Calculated properties

Q: What does r2SCAN+rVV10 give for trimethoxy(propyl)silane adsorbed on β-Si3N4(0001) with 6.0 OH/nm² and 6.0 NH/nm² (1.50 nm² cell) (remark: the slab has a lower form)?
A: The shortest distance from the molecule's O to the surface's H is 1.72 angstrom and the adsorbate net charge from Bader analysis is 0.06 e.